When a substitutional antimony impurity at the selenium site (Sb(Se)) (site 3 of 3) in Cd5ZnS3Se3 [R3] (on 1 of 12 sublattice sites) is calculated with PBEsol, the cell spin magnetic moment is 1 μB and the maximum local spin moment is 0.227 μB.

We ran PBEsol+SOC on a substitutional tungsten impurity at the silicon site (W(Si)) in zinc metasilicate ilmenite (on 1 of 8 sublattice sites) and found that its cell spin magnetic moment is 1.94 μB, its maximum local spin moment is 1.391 μB and its magnitude of the largest atomic orbital magnetic moment is 0.641 μB.

When Ga substituting for Si in Co3Al3Si [R-3m] (1 in 4) is calculated with PBEsol+SOC (remark: doubtful), the cell spin magnetic moment is 3.572 μB.

When Ir substituting for W in tetragonal WO3 [P4/ncc] (1 in 8) is calculated with r2SCAN (remark: doubtful: the moment doesn't fit the electron count, so bands are partly filled on this k-mesh), the cell spin magnetic moment is 2.778 μB and the maximum local spin moment is 0.942 μB.

When Cr substituting for P in Ag3PS4 [Pmn21] (1 in 4) is calculated with r2SCAN, the cell spin magnetic moment is 1 μB and the maximum local spin moment is 1.387 μB.

We ran GAM on Al substituting for Ni in NiTa2O6 [P42/mnm] (1 in 4) and found that its cell spin magnetic moment is 5 μB and its maximum local spin moment is 1.403 μB.

When a substitutional bismuth impurity at the manganese site (Bi(Mn)) in dirubidium manganese tetrafluoride [C2/m] (on 1 of 4 sublattice sites) is calculated with PBEsol (remark: doubtful: it relaxed to a cell whose proportions differ from the given one's by over 8%), the cell spin magnetic moment is 4 μB and the maximum local spin moment is 4.497 μB.

When a neutral vacancy on the manganese sublattice (V(Mn)) in MgMnHfSe4 [Imma] (28 atoms per supercell) is calculated with HISS, the cell spin magnetic moment is 5 μB and the maximum local spin moment is 4.572 μB.

When a neutral vacancy on the aluminum sublattice (V(Al)) in MnAu4Al2 [I4/mmm] (28 atoms per supercell) is calculated with PBEsol (remark: doubtful), the cell spin magnetic moment is 0.335 μB.

We ran r2SCAN on Sn substituting for Bi in BiInMn2O6 [R3] (1 in 4) and found that its cell spin magnetic moment is 33 μB and its maximum local spin moment is 4.031 μB.

When a substitutional barium impurity at the rubidium site (Ba(Rb)) (next to 3 Bi and 6 K) in Rb2K4SbBi [P-6m2] (on 1 of 6 sublattice sites) is calculated with r2SCAN (remark: doubtful: the moment doesn't fit the electron count, so bands are partly filled on this k-mesh), the cell spin magnetic moment is 0.750 μB and the maximum local spin moment is 0.035 μB.

When a substitutional bismuth impurity at the tellurium site (Bi(Te)) in Cd2Zn2Se3Te [C2] (on 1 of 4 sublattice sites) is calculated with r2SCAN (remark: doubtful), the cell spin magnetic moment is 0.333 μB and the maximum local spin moment is 0.090 μB.

We ran r2SCAN+D3(BJ) on a substitutional iodine impurity at the selenium site (I(Se)) (next to 3 Ti) in TiSn2S2Se4 [P-3m1] (on 1 of 16 sublattice sites) (remark: doubtful) and found that its cell spin magnetic moment is 0.999 μB and its maximum local spin moment is 0.291 μB.

When a substitutional zinc impurity at the gallium site (Zn(Ga)) in cadmium gallium oxide [P-42m] (on 1 of 8 sublattice sites) is calculated with r2SCAN+D3(BJ), the cell spin magnetic moment is 1 μB and the maximum local spin moment is 0.156 μB.

When a neutral vacancy on the strontium sublattice (V(Sr)) (site 1 of 2) in strontium orthogermanate [P21/m] (28 atoms per supercell) is calculated with AM05, the cell spin magnetic moment is 2 μB and the maximum local spin moment is 0.488 μB.

We ran LDA on a substitutional antimony impurity at the silicon site (Sb(Si)) in orthorhombic copper zinc silicon selenide (on 1 of 4 sublattice sites) (remark: doubtful: the moment doesn't fit the electron count, so bands are partly filled on this k-mesh) and found that its cell spin magnetic moment is 0.623 μB and its maximum local spin moment is 0.112 μB.

We ran r2SCAN on a neutral vacancy on the nitrogen sublattice (V(N)) (4-fold site) in LaCoN3 [P-1] (30 atoms per supercell) and found that its cell spin magnetic moment is 1 μB and its maximum local spin moment is 1.093 μB.

We ran DD-RSH-CAM on a neutral vacancy on the bismuth sublattice (V(Bi)) in Li4SrBi2 [R-3m] (49 atoms per supercell) (remark: doubtful) and found that its cell spin magnetic moment is 1 μB.

When a neutral tin-on-sulfur antisite defect (Sn(S)) (site 4 of 4) in TiSnPt2S8 [P2/m] (24 atoms per supercell) is calculated with PBEsol (remark: doubtful), the cell spin magnetic moment is 0.000 μB.

When As substituting for Se in AgIn5S4Se4 [P-42m] (1 in 8) is calculated with r2SCAN+D3(BJ)-ATM (remark: doubtful: the k-mesh, or the interpolation on it, may be too coarse), the cell spin magnetic moment is 0.193 μB and the maximum local spin moment is 0.087 μB.

When a substitutional iodine impurity at the selenium site (I(Se)) in a sheet of ordered GaSe0.5S0.5 (on 1 of 8 sublattice sites) is calculated with r2SCAN+D4, the cell spin magnetic moment is 1 μB and the maximum local spin moment is 0.129 μB.

When a substitutional cadmium impurity at the gallium site (Cd(Ga)) in BaGaBO3F2 [P63/m] (on 1 of 6 sublattice sites) is calculated with OFR2, the cell spin magnetic moment is 1 μB and the maximum local spin moment is 0.170 μB.

When a neutral Rh-on-Se antisite in NaRhSe2 [R-3m] (28-atom cell) is calculated with vdW-DF2, the cell spin magnetic moment is 0.999 μB and the maximum local spin moment is 0.613 μB.

When a substitutional lead impurity at the bismuth site (Pb(Bi)) in SrBi2S4 [R-3m] (on 1 of 8 sublattice sites) is calculated with r2SCAN+D3(BJ), the cell spin magnetic moment is 1 μB and the maximum local spin moment is 0.185 μB.

When a neutral sulfur-on-indium antisite defect (S(In)) (site 2 of 2) in In2Ga2S3Se [R3m] (32 atoms per supercell) is calculated with rVV10, the cell spin magnetic moment is 1 μB and the maximum local spin moment is 0.351 μB.

When a neutral copper-on-tellurium antisite defect (Cu(Te)) in Rb2Cu2STe [Amm2] (36 atoms per supercell) is calculated with r2SCAN, the cell spin magnetic moment is 1 μB and the maximum local spin moment is 0.110 μB.

When a substitutional lead impurity at the indium site (Pb(In)) (site 2 of 3) in ordered Sc0.625In0.375N [P4mm] (Pb doping level: 16.7%) is calculated with PBEsol (remark: doubtful), the cell spin magnetic moment is 0.101 μB and the maximum local spin moment is 0.022 μB.

We ran HSE06 on a substitutional titanium impurity at the scandium site (Ti(Sc)) in Mg2ScTaO6 [R3] (on 1 of 4 sublattice sites) and found that its cell spin magnetic moment is 1 μB and its maximum local spin moment is 0.880 μB.

We ran PBEsol on Co substituting for Ag in AgNCO [R-3] (16.7% Co) and found that its cell spin magnetic moment is 2 μB and its maximum local spin moment is 1.681 μB.

When a neutral vacancy on the aluminum sublattice (V(Al)) (site 3 of 4) in InGa2Al5N8 [Pmm2] (32 atoms per supercell) is calculated with SCAN, the cell spin magnetic moment is 2.952 μB and the maximum local spin moment is 0.334 μB.

When a substitutional tantalum impurity at the magnesium site (Ta(Mg)) in antifluorite dimagnesium germanide (on 1 of 32 sublattice sites) is calculated with r2SCAN+rVV10 (remark: doubtful: the moment doesn't fit the electron count, so bands are partly filled on this k-mesh), the cell spin magnetic moment is 2.288 μB and the maximum local spin moment is 1.020 μB.

We ran r2SCAN on a substitutional indium impurity at the niobium site (In(Nb)) in palmierite-type Ba3Nb2O8 (on 1 of 4 sublattice sites) and found that its cell spin magnetic moment is 2 μB and its maximum local spin moment is 0.584 μB.